Simulation summary

Task: estimate the DFT-r2SCAN result for Al2CuRh (space group P4mm) (+2% biaxial (001) strain at constant perpendicular cell length).
Answer: D(E) averaged from about 0.2 eV below to about 0.2 eV above E_F 0.441 states/eV per atom and Fermi velocity averaged over the Fermi surface 4.942 10⁵ m/s